Computed values

crystal, space group, functional, theoretical VBM–CBM gap [eV]
Pb3 Se2 Sn2 Te3, Imm2, TPSSh, 0.46